Computed values

We ran rev-vdW-DF2 on scission of surface-bound Zn(C$_{2}$H$_{5}$)Cl into surface-bound ZnCl and C$_{2}$H$_{5}$ on Ni(111) (remark: this method missed its lab check; only an estimate, as no saddle converged; a reactant or product has no intact minimum) and found that its transition-state level on the energy profile, with the gas-phase reactant as zero is -1.11 eV.
We ran r2SCAN on HSE06 geometries on copper in an interstitial position in alpha-quartz SiO$_{2}$ in P3$_{2}$21, No. 154 (charge +2, spin 1/2, about C1 symmetry, nucleus: Si with 4 O at 1.57 to 1.69 Å, 2.76 Å from the atom with the most spin, the higher in isotropic coupling's size of 2 such) (remark: the isotropic part lacks core polarization) and found that its ²⁹Si isotropic hf coupling (A$_{xx}$ + A$_{yy}$ + A$_{zz}$)/3 is 5.32 MHz and its axial component b of the ²⁹Si hyperfine tensor (A∥ = a + 2b) is -0.45 MHz.
We ran r2SCAN on r2SCAN+rVV10 geometries on a freestanding HfO$_{2}$ membrane with (011) faces and 8 cation layers, derived from the polar oIII polymorph (Pca2_1) (polar axis c, in-plane lattice relaxed, with areas as cut, with 1 × (OH⁻ added on the positive face and H⁺ added on the negative face) per 37 Å² cell) (remark: not checked against measurements; rough, as the bare film leaves this phase) and found that its adsorption energy ΔE$_{ads}$ of H$_{2}$O on the bare slab, normalized per pair of surface charges added (negative if stabilizing) is 0.293 eV.
We ran rev-vdW-DF2 on the reaction Co(CO)* → Co* + CO* on Si-terminated CoSi2(111) precovered with 16.1 Si per nm² (periodic surface cell of 1.12 square nanometres) (remark: the saddle has no imaginary mode on a rigid slab) and found that its breaking Co-C bond distance at the TS is 3.06 Å, its transition-state net Bader charge of the adsorbate is -0.82 e and its change in forward activation energy on including zero-point energy is -0.04 eV.
We ran rev-vdW-DF2 on scission of surface-bound W(OH)Cl$_{4}$ into surface-bound WCl$_{4}$ and OH on W(110) and found that its breaking W-O bond distance at the TS is 2.79 Å, its ν$_{imag}$ of the transition state (magnitude, slab frozen) is 96 cm^-1, its transition-state net Bader charge of the adsorbate is -1.58 e and its change in forward activation energy on including zero-point energy is -0.04 eV.
When InMe3 adsorbed on Si(100)-(2×1), with one Cl on each dimer atom (associative (non-dissociative) adsorption at 0.85 nm⁻²) is calculated with RPA+rSE@PBEsol//r2SCAN+rVV10 (remark: not checked against measurements; at best metastable, as a reacted form is lower in r2SCAN+rVV10), the adsorption energy (negative if bound) is -0.41 eV.
We ran r2SCAN + spin-orbit coupling on Rh8Zn5B4 in Cmmm (r2SCAN structure, axes c < a < b) and found that its average Fermi velocity is 5.79 ×10⁵ m/s.
We ran r2SCAN on a vacant O site near the interface of the HfO$_{2}$/SiO$_{2}$ stack on the (001) face of Si (0.3 Å into the Si from interface 1, the upper (001) face of Si against SiO2, total charge 0, reaction: among the atoms of Si-Si + HCl, a step that breaks Si-Si, Hf-Cl and O-H and forms Si-H, Si-Cl and Si-H) (remark: one path at one site in one model; a more direct path may be much lower; an end point may not be fully relaxed; more than one step, with one saddle converged; the path dips below its end; not checked against measurements) and found that its reverse barrier is 0.78 eV.
We ran HSE06 at r2SCAN's lattice on a defect pair of silicon-site aluminum and a silicon-on-nitrogen antisite defect in β-Si$_{3}$N$_{4}$ (charge +4, Cs symmetry, local vibrational mode: the 3rd highest of 3, mostly of atoms other than the defect's Al, in a phonon gap) (remark: its lab check passed, but had no case like this; may lie within the host's longitudinal optical band) and found that its harmonic wavenumber ν̃ is 781 cm^-1.
When an O atom (bonded to 1 In, 2 Ga and 1 Zn; 3.24 Å from the defect) at an O vacancy holding one H (charge -1; as H on metal; the missing O was bonded to 1 In, 1 Ga and 1 Zn; nearest metals In at 1.9 Å, Ga at 2.1 Å, Zn at 2.1 Å, Ga at 2.8 Å and Ga at 3.2 Å) in a-InGaZnO$_{4}$ is calculated with HSE06 on r2SCAN geometries (remark: such values missed their lab check; a learned potential made the glass; it may ionize in a larger cell; metals trap two of the electrons, and in HSE06 such forms are almost never as stable as charge +1), the NQCC C_Q for ¹⁷O is -1.54 MHz.
When the bimolecular gas-phase abstraction step CF$_{3}$ + SiHCl$_{3}$ → CHF$_{3}$ + SiCl$_{3}$ is calculated with ωB97X-D3(BJ), the entropy of reaction at 298 K and 1 bar is 0.7 J/(mol K) and the ZPE contribution to the enthalpy of reaction is 10.4 kJ mol⁻¹.
We ran scalar-relativistic r2SCAN on the isolated neutral Mg–Ir diatomic system (collision treated classically, repulsive wall only, lowest state found, as a function of relative translational energy) (remark: not checked against measurements) and found that its elastic momentum-transfer cross section Q$_{m}$ at 100 eV is 3.75 Å², its elastic momentum-transfer cross section Q$_{m}$ at 300 eV is 2.30 Å², its elastic momentum-transfer cross section Q$_{m}$ at 1000 eV is 1.19 Å² and its elastic momentum-transfer cross section Q$_{m}$ at 3000 eV is 0.600 Å².
We ran TASK on HfOsSi in P-62m (remark: not checked against measurements; the lattice has imaginary phonons at 295 K in one or more functionals) and found that its (ρ₀λ)_a, constant mean free path is 35.8 ×10⁻¹⁶ Ω m², its (ρ₀λ)_c, constant mean free path is 6.98 ×10⁻¹⁶ Ω m² and its directionally averaged resistivity–mean free path product, constant-λ approximation is 15.1 ×10⁻¹⁶ Ω m².
We ran r2SCAN on (110) cleavage of cubic AlAs in F-43m, No. 216 (interlayer spacing 2.01 Å at the cut, mixed Al/As termination on both faces) and found that its cohesive stress at a rigid separation of 0.15 Å is 8.40 GPa, its cohesive stress at a rigid separation of 0.3 Å is 13.6 GPa, its cohesive stress at a rigid separation of 0.45 Å is 16.3 GPa, its cohesive stress at a rigid separation of 0.6 Å is 17.4 GPa, its cohesive stress at a rigid separation of 0.66 Å is 17.5 GPa and its cohesive stress at a rigid separation of 0.8 Å is 17.1 GPa.
When the isolated neutral Co–Ru diatomic system (lowest electronic state found, unrestricted calculation) is calculated with scalar-relativistic r2SCAN, the twice the total spin projection (2S_z) at 1.3 Å is 1, the twice the total spin projection (2S_z) at 1.4 Å is 1, the twice the total spin projection (2S_z) at 1.5 Å is 3, the twice the total spin projection (2S_z) at 1.6 Å is 3, the twice the total spin projection (2S_z) at 1.8 Å is 5 and the twice the total spin projection (2S_z) at 2 Å is 5.
We ran transition-state theory on rev-vdW-DF2//r2SCAN+rVV10 on isopropoxodimethylaluminium adsorbed on bare Mo(110) (1.12 nm² cell, gas at 10 Pa) (remark: this method missed its lab check on desorption) and found that its log10(equilibrium coverage) of the molecularly adsorbed species at 250 °C, as a fraction of sites and with reactions neglected is 0.0.
When the reaction GaO$_{2}$(g) + e⁻ → GaO(g) + O⁻(g) is calculated with B2GP-PLYP-D3(BJ)//ωB97X-D3(BJ) (remark: not checked against measurements), the thermochemical reaction threshold ΔE(0 K) is 1.80 eV.
When gaseous Ir(CNMe)⁺ (triplet, cation of: (methyl isocyanide)iridium) is calculated with ωB97X-D3(BJ), the Hirshfeld charge of the iridium atom is 0.62 e, the Hirshfeld charge on the methyl isocyanide ligand is 0.38 e, the Hirshfeld spin population on the Ir atom is 1.97 and the Hirshfeld spin population on the methyl isocyanide ligand is 0.03.
We ran harmonic transition-state theory on rev-vdW-DF2 on CH$_{3}$CH$_{2}$CH$_{3}$* → CH$_{3}$CH$_{2}$CH$_{2}$* + H* on Ru(10-15) (remark: this method missed its lab check on barriers) and found that its log10 of the rate constant of the forward reaction in s⁻¹ at 200 °C is 8.8, its log10 of the rate constant of the forward reaction in s⁻¹ at 300 °C is 9.4, its log10 of the rate constant of the forward reaction in s⁻¹ at 400 °C is 9.8, its log10 of the reverse reaction rate per site in s⁻¹ at unit coverages and 300 °C is 5.2 and its log10 of the reaction probability per incident gas molecule at 300 °C is -1.0.
We ran PBEsol on HSE06 geometries on a phosphorus vacancy defect in InP (charge 0, spin 1/2, about D2d symmetry, nucleus: P with 4 In at 2.55 to 2.57 Å, 2.57 Å from the atom with the most spin, mean of 8 alike) (remark: this charge is never the stable one; a mean over unlike nuclei or directions) and found that its Voronoi atomic spin population ρ is 0.038 electrons.
When orthorhombic LaRhGe$_{2}$ in Cmcm, No. 63 (r2SCAN-relaxed structure, c < a < b) is calculated with r2SCAN + spin-orbit coupling, the (ρ₀λ)_a, constant mean free path is 12.5 ×10⁻¹⁶ Ω m², the (ρ₀λ)_b, constant mean free path is 45.2 ×10⁻¹⁶ Ω m², the (ρ₀λ)_c, constant mean free path is 10.3 ×10⁻¹⁶ Ω m² and the constant-mean-free-path ρλ (harmonic mean over the three principal axes) is 15.0 ×10⁻¹⁶ Ω m².
When a freestanding (100)-oriented antipolar Pbca ZrO$_{2}$ thin film with a thickness of 5 cation layers (bare slab, Miller indices for a 10.1 × 5.3 × 5.1 Å cell) is calculated with one-shot HSE06 on r2SCAN+rVV10 orbitals and geometries (remark: not checked against measurements; it may have no barrier to the lower form; only metastable), the surface energy (mean of both faces) is 1.81 J/m2 and the E − E(bulk monoclinic P21/c) is 660.8 meV per cation.
We ran r2SCAN-D4//ωB97X-D3(BJ) on TiBr$_{4}$ + Al(N(CH$_{3}$)$_{2}$)3 → Ti(N(CH$_{3}$)$_{2}$)Br$_{3}$ + Al(N(CH$_{3}$)$_{2}$)2Br (ligand exchange, gas phase) (remark: not checked against measurements) and found that its reaction enthalpy ΔH$_{r}$ (298 K) is -49.1 kJ mol⁻¹.
When the gas-phase dissociation Nb(NMe2)4 → Nb(NMe2)3 + NMe2 is calculated with r2SCAN-D4//ωB97X-D3(BJ) (remark: not checked against measurements), the bond dissociation energy at 0 K is 3.33 eV.